First-principles data

Crystal	Space group	Case	Theory	Remark	Result
SiC	No. 186	interstitial Ni at the C core of the basal 90° Shockley partial, 4H polytype, Burgers vector 1/3⟨1-100⟩, line along ⟨11-20⟩, glide plane (0001), core structure: glide set, with the single-period reconstruction, one defect per 12.3 Å of line	HSE06 on r²SCAN geometries	not checked against measurements	thermodynamically stable defect charge state at the core, midgap Fermi level 0.00 e; ground-state charge of the defect in bulk material away from the dislocation, E_F at the middle of the band gap 0.00 e; ε(+2/+1) − E_VBM in the bulk 0.38 eV; ε(+1/0) − E_VBM in the bulk 0.70 eV
extra Cs atom in porous organosilicate dielectric (SiCOH) with 2 CH3 : 3 Si	-	Fermi energy at midgap	HSE06 on r²SCAN geometries	not checked against measurements; the glass is a bond-switching model	q of the most stable charge state 1 e
an extra Ag atom in hydrogenated amorphous silicon carbonitride (SiCN:H) with 39% H	-	Fermi level at mid-gap	HSE06 on r²SCAN geometries	not checked against measurements; the glass is a bond-switching model; no lower charge was tried	q of the most stable charge state 1 e
AlSb	No. 216	O on Sb's site at the Sb core of the 90° Shockley partial, Burgers vector 1/6⟨112⟩, line along ⟨110⟩, glide plane (111), core structure: glide set, with the double-period reconstruction, one defect per 17.5 Å of line	HSE06 on r²SCAN geometries	not checked against measurements	thermodynamically stable defect charge state at the core, midgap Fermi level -1 e; ground-state charge of the defect in bulk material away from the dislocation, E_F at the middle of the band gap -1 e; ε(+1/-1) − E_VBM in the bulk 0.74 eV
amorphous SiBCN with 8% H and one added Ag atom	-	Fermi energy at midgap	PBEsol on r²SCAN geometries	not checked against measurements; the glass is a bond-switching model; no lower charge was tried; the guest binds to a flaw of the glass in some cells	q of the most stable charge state -1 e
GaP	No. 216	Si on P's site at the Ga core of the 90° Shockley partial, Burgers vector 1/6⟨112⟩, line along ⟨110⟩, glide plane (111), core structure: glide set, with the double-period reconstruction, one defect per 15.4 Å of line	HSE06 on r²SCAN geometries	not checked against measurements	thermodynamically stable defect charge state at the core, midgap Fermi level 1 e; ground-state charge of the defect in bulk material away from the dislocation, E_F at the middle of the band gap -1 e; ε(0/-1) − E_VBM in the bulk 0.14 eV
extra Ti atom in porous organosilicate dielectric (SiCOH) with 2 CH3 : 3 Si	-	Fermi energy at midgap	r2SCAN meta-GGA	not checked against measurements; the glass is a bond-switching model; a higher charge may be more stable	q of the most stable charge state 1 e
interstitial Rh in organosilicate glass (SiCOH) where methyl groups number one-third of the Si atoms	-	Fermi energy at midgap	PBEsol on r²SCAN geometries	not checked against measurements; the glass is a bond-switching model	q of the most stable charge state 0.00 e